DFT results

As$_5$BGa$_2$In$_2$ (space group Cm), Ge at the As position (Ge$_{\mathrm{As}}$) (site 2 of 5), substituted fraction x = 1/15; r2SCAN; computed maximum bandgap in the neighbourhood of the Fermi energy 0.325 eV; computed highest occupied to lowest unoccupied eigenvalue gap 0.000 eV
RhCoZnAl (space group F-43m), neutral Zn-on-Co antisite, 32-atom cell, from the pure elements; SevenNet-l3i5 (machine-learned potential); energy of formation 0.24 eV
Cd$_2$PbSe$_3$ (space group C2/c), neutral F interstitial (F$_{\mathrm{i}}$), supercell size: 36 atoms, reference: pure elements; r2SCAN (remark: doubtful); energy of formation -1.93 eV
Al$_3$Pd (space group Pnma); r2SCAN; formation energy from the elements -0.49 eV per atom